First-principles data

cristobalite-like GeSe₂ (I4̄2d), point defect Mo_{Ge}; r2SCAN+rVV10; d_min(Mo–Se), q = +2: 2.34 Å; Mo dopant offset from the lattice site at q = +2: 0.03 Å; d_min(Mo–Se), q = +1: 2.37 Å; Mo dopant offset from the lattice site at q = +1: 0.02 Å; d_min(Mo–Se), q = -1: 2.40 Å; Mo dopant offset from the lattice site at q = -1: 0.01 Å
wurtzite CdSe (P63mc), Mo on Cd's site; DD-RSH-CAM; d_min(Mo–Se), q = +2: 2.42 Å; Mo dopant offset from the lattice site at q = +2: 0.02 Å; d_min(Mo–Se), q = +1: 2.51 Å; Mo dopant offset from the lattice site at q = +1: 0.15 Å; d_min(Mo–Se), q = 0: 2.60 Å; Mo dopant offset from the lattice site at q = 0: 0.07 Å
α-GeSe (Pnma), interstitial Mo; HSE06 (remark: this charge state isn't settled); d_min(Mo–Se), q = +3: 2.54 Å; d_min(Mo–Ge), q = +1: 2.50 Å; d_min(Mo–Ge), q = 0: 2.54 Å; d_min(Mo–Ge), q = -3: 2.51 Å; d_min(Mo–Ge), q = -4: 2.50 Å
alpha-As₂Se₃, point defect Mo_{As}, on the 4e site with 3 Se neighbours at a mean 2.43 Å; r2SCAN+rVV10; d_min(Mo–Se), q = +2: 2.29 Å; Mo dopant offset from the lattice site at q = +2: 0.80 Å; d_min(Mo–Se), q = +1: 2.39 Å; Mo dopant offset from the lattice site at q = +1: 0.48 Å; d_min(Mo–Se), q = 0: 2.47 Å; Mo dopant offset from the lattice site at q = 0: 0.50 Å